Calculated properties

Q: What does PBE give for niobium phosphide (NbP) (space group I4_1md) (+1.5% strain applied along the [001] axis)?
A: The strain energy E_s is 2.398 meV per atom and the axial stress under uniaxial loading (tensile positive) is 3.158 GPa.

Q: What does MACE-MPA-0 (machine-learned potential) give for stranskiite (As2CuO8Zn2) (+2.25% biaxial strain parallel to (010), zero out-of-plane strain)?
A: The strain energy E_s is 6.153 meV per atom and the average of the two in-plane principal stresses (tension taken as positive) is 3.201 GPa.

Task: estimate the PET-MAD-S 1.6 (machine-learned potential) result for O2Ti-II ((100) plane strained biaxially by -1%).
Answer: strain energy E_s 1.952 meV per atom and average of the two in-plane principal stresses (tension taken as positive) -3.030 GPa

Q: What does PBEsol give for cubic Ag2O (space group Pn-3m) (+1.5% uniaxial strain along [110])?
A: The strain energy E_s is -0.167 meV per atom and the axial stress under uniaxial loading (tensile positive) is -0.154 GPa.